First-principles data

With PW91, we obtain for the AlNO$_{4}$ (001) surface [No. 4] (t$_{film}$ = 7.9 Å) (remark: doubtful: it includes the strain energy of another functional's geometry) a γ$_{surf}$ of -1.22 J/m^2.